Calculated properties

* tetragonal PdY$_{2}$Ca (P4/mmm), (110) surface, 10.0 Å thick: DFT-HSE06 work function 3.0 eV
* tetragonal Pd$_{2}$ZrLa (P4/mmm), (110) surface, 4.7 Å thick: TM density of states within about 0.2 eV of the Fermi level 1.279 states/eV per atom
* cubic Ni$_{4}$RhW (F-43m): PBEsol+DMFT largest lasting moment of a d shell in the paramagnet 0.133 μB, largest instantaneous moment of a d shell 1.237 μB, mass enhancement of the quasiparticles 1.489
* (11-20) Cs₄ZnAs₂ surface (R-3m), 6.2 Å thick: DFT-HSE06 calculated smallest direct gap 0.941 eV
* orthorhombic AgY$_{2}$Se (Cmcm), (001) surface, 6.2 Å thick: DFT-r2SCAN mean distance to the nearest neighbour 2.844 Å, distance between the film's outermost nuclei 4.342 Å, shortest distance between two atoms 2.765 Å
* monoclinic ordered MgGe$_{0.5}$Si$_{0.5}$O$_{3}$ (P2$_{1}$/c): rigid-ion Morse (force field) lowest optical phonon at the zone centre (negative if imaginary) 150.7 cm⁻¹
* tetragonal RuHf$_{2}$Ge$_{2}$ (P4/mbm), neutral Hf$_\text{Ru}$, 30-atom simulation cell: DFT-HSE06 density of states within about 0.4 eV of the Fermi level 0.332 states/eV per atom
* rhombohedral GdKTe$_{2}$ (R-3m), (11-20) surface, 8.9 Å thick: DFT-HSE06 largest spin moment on one atom 7.087 μB
* theta-aluminum oxide, (001) surface, 10.9 Å thick: DFT-PBEsol calculated band gap 2.8 eV [observed: bulk Al2O3 (θ, C2/m): band gap = 7.4 eV]
* monoclinic ordered CaS$_{0.8}$Se$_{0.2}$ (C2/m): DFT-HSE06 shortest distance between two atoms 2.833 Å
* cubic AlCoIrV (F-43m): DFT-PBEsol density of states within about 0.4 eV of the Fermi level 0.595 states/eV per atom, spin polarisation near the Fermi level 72.69 %, largest spin moment on one atom 1.309 μB
* trigonal Cu$_{3}$Ag$_{4}$Co (P3m1): PBEsol+DMFT (remark: doubtful: the result may have an error that comes from the set-up or the analysis) largest lasting moment of a d shell in the paramagnet 1.428 μB, largest instantaneous moment of a d shell 1.768 μB
* CuPd$_{3}$Ba$_{3}$, (001) slab, thickness ≈ 15 Å, indices referred to the ordered cell, Pt substituted for the outermost Pd: vdW-DF-cx density of states within about 0.2 eV of the Fermi level 0.301 states/eV per atom
* cubic AlFeRuTi (F-43m), (110) surface, 6.3 Å thick: DFT (LDA) work function 4.6 eV
* monoclinic ordered Ga$_{0.625}$Al$_{0.375}$P$_{0.25}$As$_{0.75}$ (Pm), neutral V$_\text{Al}$ (site 1 of 3), relative to the pure elements, supercell of 32 atoms: optPBE-vdW (remark: doubtful: it includes the strain energy of another functional's geometry) formation energy 3.6 eV
* trigonal Mo$_{3}$TiS$_{4}$Se$_{4}$ (P3m1), neutral V$_\text{Se}$ (site 1 of 4), relative to the pure elements, supercell of 36 atoms: DFT-r2SCAN (remark: doubtful: it includes the strain energy of another functional's geometry) formation energy 2.9 eV
* orthorhombic In$_{2}$PdZr (Cmcm), (001) surface, 13.9 Å thick: r²SCAN+SOC density of states within about 0.2 eV of the Fermi level 0.552 states/eV per atom
* hexagonal BiPd$_{3}$Hf$_{3}$Sb$_{2}$ (P-62m): DFT-r2SCAN density 12.05 g/cm³, mean distance to the nearest neighbour 2.742 Å, lattice constant a 7.090 Å, lattice constant c 4.137 Å, mean distance from Sb to its 9 nearest neighbours 2.849 Å, mean distance from Bi to its 9 nearest neighbours 2.870 Å
* orthorhombic VBaO$_{3}$Cl (Pnma), Se$_\text{Cl}$, 1 out of 8: DFT-HSE06 lattice constant a 10.60 Å, lattice constant b 5.259 Å, lattice constant c 7.469 Å, mean distance from the doped site to its 6 nearest neighbours 3.148 Å, change in volume per atom 0.897 %
* YRuO4 (P21/c): SevenNet-l3i5 (machine-learned potential) lowest optical phonon at the zone centre (negative if imaginary) 55.20 cm⁻¹
* tetragonal Au$_{2}$Ba (I4$_{1}$/amd), (110) surface, 6.3 Å thick: DFT-PBEsol density of states within about 0.2 eV of the Fermi level 0.181 states/eV per atom
* tetragonal Ga$_{2}$Au$_{2}$Ba (I4/mmm): DFT-PBEsol lowest optical phonon at the zone centre (negative if imaginary) 58.90 cm⁻¹
* InAl3PAs3 (P3m1), neutral As vacancy (site 4 of 6), 48-atom cell: DFT-PBEsol (remark: doubtful) net spin moment of the cell 0.333 μB, largest spin moment on one atom 0.035 μB
* orthorhombic ordered CdSe$_{0.2}$Te$_{0.8}$ (Imm2): DFT-PBEsol lowest optical phonon at the zone centre (negative if imaginary) 29.29 cm⁻¹
* orthorhombic ordered YbNi$_{2}$As$_{0.5}$P$_{1.5}$ (Amm2): DFT-r2SCAN volume 14 Å³/atom
* monoclinic ordered Hf$_{0.75}$Zr$_{0.25}$S$_{0.5}$Se$_{1.5}$ (Pm): mTASK (remark: doubtful) electron effective mass 0.55 m_e
* hexagonal Sn$_{2}$V (P6$_{2}$22), (0001) surface, 7.3 Å thick: DFT-HSE06 density of states within about 0.2 eV of the Fermi level 0.392 states/eV per atom, spin polarisation near the Fermi level -38.20 %, largest spin moment on one atom 2.739 μB
* trigonal Ga$_{2}$InPAs$_{2}$ (P3m1), C$_\text{P}$ (site 2 of 2), 1 out of 8: DFT-r2SCAN substitution energy 3.2 eV
* monoclinic Sn$_{4}$Zn (C2/c), neutral V$_\text{Sn}$, 30-atom host supercell, Sn-rich regime: DFT-PBEsol (remark: doubtful) formation energy 0.5 eV
* orthorhombic PdZr$_{2}$Si$_{2}$ (Immm), neutral V$_\text{Si}$, relative to the pure elements, supercell of 35 atoms: DFT-r2SCAN formation energy 2.9 eV
* tetragonal RbCuCl$_{3}$ (rubidium copper trichloride) (I4/mmm), neutral V$_\text{Rb}$, 40-atom simulation cell: PBEsol+DMFT largest lasting moment of a d shell in the paramagnet 0.105 μB, largest instantaneous moment of a d shell 0.870 μB
* TiRh3In2 (P4/mmm), Nb substituting for Ti, 1 in 4: PBEsol+DMFT largest lasting moment of a d shell in the paramagnet 0.114 μB, largest instantaneous moment of a d shell 1.675 μB